crystal & space group & method & formation energy from the elements [eV per atom] \\
\hline
MgBe$_2$P$_2$ & #164 & HSEsol & -0.6 \\
CeCo3B2 & P6/mmm & PBE & -0.5 \\
La$_4$Fe$_3$O$_{12}$ & #2 & r²SCAN & -2.7 \\
TiGe$_2$ & #139 & r²SCAN & -0.2 \\
O3 Os1 Rb1 & P-6m2 & r²SCAN & -1.4 \\
GaI & #63 & r²SCAN & -0.3 \\
NpPt$_2$Si$_2$ & #129 & r²SCAN & -1.0 \\
perovskite CaRhO3 & Pnma & r²SCAN & -1.9 \\